- AgCuCdSnSe3S (space group P1, #1): sX-LDA calculated band gap 0.67 eV
- CdGeN2 (space group I-42d, #122): r²SCANh calculated band gap 1.91 eV
- Na2Se (space group Fdd2): HSE06 calculated band gap 2.52 eV
- MgGa2SiN4 (space group Pmm2): HSE06 calculated band gap 2.87 eV
- V5Ru (space group Cmmm), -0.75% biaxial strain in the (100) plane: HSE06 calculated band gap 0.00 eV
- Mn2IrGe (space group P4/mmm): HSE06 calculated band gap 0.00 eV
- CdGa2Te4 (space group P-42m, #111): RS-DDH calculated band gap 1.31 eV
- Zr2TiPt (space group P4/mmm, #123): r²SCAN calculated band gap 0.00 eV
- Y2RuSi (space group P4/mmm), on the lattice of Y2RuAl: OFR2 calculated band gap 0.00 eV
- SrYCuSe3 (space group Cmcm, #63): HSE06 calculated band gap 1.95 eV
- Na4RaP2 (space group R-3m): HSE06 calculated band gap 1.34 eV
- Cs2Rb2Br3I (space group Cmmm, #65): evGW0@r²SCAN calculated band gap 6.63 eV
- MgSc2GeN4 (space group I-42m, #121): HSE06 calculated band gap 3.96 eV
- Ni6Zn2N (space group P4/mmm, #123): r²SCAN calculated band gap 0.00 eV
- Ca2LaRuO6 (space group P-1): HSE06 (remark: not the ground state) calculated band gap 2.21 eV
- Lu4Ti2MgZnN2 (space group I4/mmm): HSE06 calculated band gap 0.00 eV